- rutile SnO2 (space group P42/mnm), Pt on Sn's site, charge +1, spin 1/2, about D2h symmetry, nucleus: Pt with 6 O at 1.94 to 2.00 Å, part of the defect and with the most spin: HSE06 (remark: transition-metal guests' couplings missed their lab check; the orbital term is left out, and may be large) anisotropic ¹⁹⁵Pt hyperfine coupling constant b (A∥ = a + 2b) -202 MHz
- α-Al2O3 (space group R-3c, no. 167), Pt(Al), charge -2, spin 1/2, about C1 symmetry, nucleus: Pt with 3 O at 2.01 to 2.12 Å, part of the defect and with the most spin: r2SCAN on HSE06 geometries (remark: transition-metal guests' couplings missed their lab check; this charge is never the stable one; the orbital term is left out, and may be large; in a test radical the isotropic part was over 25% off the all-electron value) anisotropic ¹⁹⁵Pt hyperfine coupling constant b (A∥ = a + 2b) -253 MHz
- rutile TiO2 (space group P42/mnm), Pt on Ti's site, charge +2, spin 1, about C1 symmetry, nucleus: Pt with 6 O at 1.91 to 1.97 Å, part of the defect, 1.91 Å from the atom with the most spin: r2SCAN on HSE06 geometries (remark: transition-metal guests' couplings missed their lab check; the orbital term is left out, and may be large; in a test radical the isotropic part was over 25% off the all-electron value) anisotropic ¹⁹⁵Pt hyperfine coupling constant b (A∥ = a + 2b) 62.3 MHz